{"formula": "amorphous InGaZnO4 quenched at 270 K/ps", "case": "Ga atom (bonded to 4 O; 3.67 Å from the defect) at an O vacancy (charge 0; the missing O was bonded to 3 In and 1 Ga; nearest metals In at 1.5 Å, In at 2.1 Å, In at 2.4 Å, Ga at 2.8 Å and In at 3.7 Å)", "xc": "r²SCAN", "remark": "not checked against measurements; a learned potential made the glass; with the core hole its sign may differ", "Ga 1s binding energy shift in the initial-state approximation, relative to the Ga mean in the pristine film [eV]": 0.07, "defect-induced initial-state shift in the Ga 1s binding energy of the same atom [eV]": -0.06}
{"formula": "the gas-phase dissociative electron attachment e⁻ + AuBr2 → AuBr + Br⁻", "xc": "PBE0-D3(BJ)//ωB97X-D3(BJ)", "remark": "not checked against measurements; includes a large, rough spin-orbit shift", "0 K thermochemical limit for the reaction [eV]": -0.92}
{"formula": "tetragonal (P42/nmc) ZrO2 with Ti on 6.25% of the cation sites", "case": "clamped to the polar phase's (111) plane at -1% biaxial strain, in its own lowest orientation, one quasi-random Zr30Ti2O64 cell", "xc": "r2SCAN+rVV10", "Ti effective coordination number": 4.2, "average bond length of Ti [angstrom]": 1.891, "Zr effective coordination number": 6.5, "average bond length of Zr [angstrom]": 2.144, "O effective coordination number": 3.1, "average bond length of O [angstrom]": 2.125}
{"formula": "Cu", "sg": "Fm-3m", "case": "free-standing 3.1 nm thick (111) film, 15 atomic layers, with 9 H atoms/nm² adsorbed in an ordered layer on the top face, 300 K, current along [10-1]", "xc": "PBEsol on rescaled r2SCAN geometries", "remark": "not checked against measurements", "ballistic conductance per unit width G/W [G₀/nm]": 33.0, "G_ballistic/A [×10¹⁵ S/m²]": 0.828, "ballistic conductance per unit area normalised by its bulk value": 0.700, "CRTA conductivity divided by the bulk value at identical τ": 0.531, "ballistic conductance normalised by that of the bare film for the same transport direction": 0.705}
{"formula": "baddeleyite-type HfO2", "case": "Ir_i, total spin moment of 1 μB in the +2 charge state and 0 μB in the +1 charge state", "xc": "HISS", "remark": "the host also self-traps holes; such barriers missed their lab check, and real ones can be far lower", "hole capture barrier from Marcus theory (initial charge state +1) [eV]": 1.00}
{"formula": "Al(CH3CH(CH2)CH3)Cl2* → AlCl2* + CH3CH(CH2)CH3* on IrAl(110) (mixed Al/Ir termination)", "xc": "rev-vdW-DF2", "remark": "this method missed its lab check; an earlier saddle may be higher", "transition-state energy relative to the adsorbed reactant [eV]": 0.09, "apparent activation barrier, referenced to the gas-phase reactant [eV]": -2.08}
{"formula": "ScAl7N8", "sg": "Cm", "case": "W on Al's site, an ordered alloy, on the 2a site with 4 N neighbours at a mean 1.91 Å, in the growth that favours it most, with chemical potentials relative to the elements of 0 eV for W and -2.23 eV for Al", "xc": "r2SCAN with HSE06 band edges", "remark": "the host itself is unstable; the chemical potentials are unsure; an unsure finite-size correction; not checked against measurements", "formation energy at the VBM for charge state +3 [eV]": -4.66, "formation energy at the VBM for charge state -3 [eV]": 18.45, "formation energy at the VBM for charge state -4 [eV]": 24.26}
{"formula": "fluorine incorporated in place of oxygen in an amorphous oxide of In, Ga and Zn in the atomic ratio 1:3:2", "case": "mean over 3 sites with 1 In + 1 Ga + 1 Zn around the defect's anion, Fermi level at the conduction band minimum, against ½F2 and ½O2", "xc": "HSE", "remark": "a learned potential made the glass; not checked against measurements; some of its traps are shallow in r2SCAN, and may ionise in a larger cell", "charged-state formation energy (q = -1) [eV]": 0.20}